Computed values

With r²SCAN, we obtain for W on B's site in cubic BAs [F-43m] (charge -1, W relaxed off the site, like an interstitial beside a vacancy) (remark: rough, as its electronic state depends on the k-points) a distance from W to B (the nearest B among the neighbors of W and of its starting site) of 2.13 Å, a stretching force constant between W and B (the nearest B among the neighbors of W and of its starting site) of 9.6 eV/Å², a distance from W to B (the 2nd to 3rd nearest B among the neighbors of W and of its starting site) of 2.19 Å, a stretching force constant between W and B (the 2nd to 3rd nearest B among the neighbors of W and of its starting site) of 6.6 eV/Å², a distance from W to As (the nearest As among the neighbors of W and of its starting site) of 2.43 Å and a stretching force constant between W and As (the nearest As among the neighbors of W and of its starting site) of 9.3 eV/Å².